DFT results

ordered WS1.5Te0.5 in Pm | PET-MAD-S 1.6+D3(BJ) (machine-learned potential) | maximum zone-centre vibrational frequency of the computational cell: 409.6 1/cm
C4Si3Ti in P3m1 | TASK | direction-averaged hole mass mh (harmonic mean): 0.731 m_e
Mg-Ta-Ru-Ir compound MgTaRuIr in F-43m | GGA-PBEsol (remark: without LO-TO splitting) | ω_max(Γ): 336 1/cm
Ti3NiN in Cmcm | HSE | ΔHf: -1.03 eV per atom
Mo-Ni compound MoNi5 in Cmmm, pressurized to 8 GPa | PET-OMAD-S (machine-learned potential) | average volume per atom: 10.7 Å3/atom
Li7TaO6 in R3, -0.75% biaxial strain in the (11-20) plane | HSE06+BSE | binding energy of the lowest Q = 0 exciton: 1.901 eV | optical gap (lowest bright exciton): 4.824 eV | refractive index at 589 nm including excitonic effects: 1.953
zinc-blende SZn in F-43m | TASK | calculated min. direct gap: 3.859 eV; vs expt.: band gap 3.8 eV (zincblende, direct)
Ag2AlGaSSe3 in P1 | GGA-PBEsol (remark: without LO-TO splitting) | ω_max(Γ): 403 1/cm
CaS2 in Cmcm | RPA@r2SCAN | ΔHf: -1.54 eV per atom
yttrium palladium magnesium germanide (YPdMgGe2) in I-4m2 | GGA-PBEsol | density of states within about 0.2 eV of the Fermi energy: 0.210 states/eV per atom | Voigt–Reuss–Hill shear modulus: 53.76 GPa | Hill Young's modulus EH: 136.3 GPa | C11: 151.4 GPa | C12: 68.85 GPa | C13: 67.16 GPa
ordered SiMo0.5W0.5O5 in P-1 | SevenNet-0 (machine-learned potential) | average volume per atom: 13.3 Å3/atom
B2C2Sr in I4/mcm | PBEsol+D3(BJ) | average volume per atom: 11.4 Å3/atom
HfAg3S4 in P-43m | HISS | density of states within about 0.2 eV of the Fermi energy: 0.595 states/eV per atom | Voigt–Reuss–Hill shear modulus: 9.68 GPa | Hill Young's modulus EH: 25.37 GPa | C11: 47.93 GPa | C12: 9.55 GPa | C44: 5.89 GPa
zirconium tin oxide (ZrSnO4) in I-4m2, +2.4% isotropic strain within the (001) plane | PET-OMat-S (machine-learned potential) (remark: without LO-TO splitting) | ω_max(Γ): 618 1/cm
aluminum bismuth oxide (AlBiO3) in C2/m, +1% isotropic strain within the (001) plane | GW (G₀W₀@r2SCAN) | calculated min. direct gap: 4.688 eV
2H-AlCuO2 in P63/mmc, -2.4% isotropic strain within the (11-20) plane | r2SCANh | calculated E_gap: 3.44 eV